DFT results

crystal  symmetry  theory  remark  formation energy from the elements [eV per atom]
TaW2Mo2  Fmm2  DFT (PBE)  -  -0.05
HfZrNbN3  P3m1  DFT (PBE)  -  -1.46
YScTa2O8  P2  PBE+rVV10L  doubtful: it includes the strain energy of another functional's geometry  -3.29
Si7Ge3CSn3  Cm  SCAN  doubtful: it includes the strain energy of another functional's geometry  0.22
CdSnO3  C2/m  DFT-LDA  doubtful: it includes the strain energy of another functional's geometry  -1.63
ScGa3Al4N8  R-3m  DFT (PBE)  -  -0.80
CdZnMo2O8  P2  DFT (PBEsol)  -  -1.83
Ta4SeS  P4mm  DFT (PBEsol)  -  -0.56